Calculated properties

According to r2SCAN, Sr2EuPaO6 (C2/m) has an energy above hull of 11 meV/atom, a cohesive energy of 6.35 eV/atom, a density of 6.75 g/cm³ and a formation energy with spin-orbit coupling of -3.448 eV/atom.